First-principles data

Task: estimate the rev-vdW-DF2//r2SCAN+rVV10 result for SiH4 adsorbed on H-terminated Si(100)-(2×1) with one H per dimer atom (coverage 0.85 per nm², intact) (remark: not checked against measurements).
Answer: adsorption energy E_ads (negative = exothermic) -0.20 eV

Task: estimate the optB88-vdW//rev-vdW-DF2 result for HBr adsorbed on Br-precovered Mo(110) with 5.3 Br atoms per nm² (1.12 nm² cell) (remark: the same calculation in rev-vdW-DF2 missed its lab check on clean surfaces).
Answer: E_ads (negative if bound) -0.34 eV and change in adsorbate binding energy from the clean surface (positive = weakened, negative = strengthened) 0.17 eV

Q: What does r2SCAN+rVV10 give for atomic S/Cu(111), clean surface (coverage 1.14 per nm²) (remark: this method missed its lab check)?
A: The adsorption energy E_ads (negative = exothermic) is -4.73 eV.

Task: estimate the r2SCAN+rVV10 result for aniline adsorbed on α-cristobalite SiO2(101) with 2.4 OSiMe3 and 2.4 OH per nm² (coverage 0.61 per nm², intact) (remark: not checked against measurements; distant slab atoms move, so it may depend on the cell's size; one of several forms of this termination).
Answer: adsorption energy E_ads (negative = exothermic) -0.84 eV